DFT results

formula	symmetry	theory	remark	result
BiSr₂I	R3̄m	LDA	-	orientationally averaged effective hole mass (harmonic average) 0.314 m_e
TiZnY₂O₆	R3̄	r2SCAN	-	orientationally averaged effective hole mass (harmonic average) 1.044 m_e
Li₃Rb₅O₄	P4̄3m	PBEsol	-	orientationally averaged effective hole mass (harmonic average) 4.188 m_e; highest Γ-point phonon frequency of the simulation cell 372.9 cm-1
Ca₂LiNS	P4/mmm	PBEsol	doubtful	orientationally averaged effective hole mass (harmonic average) 0.436 m_e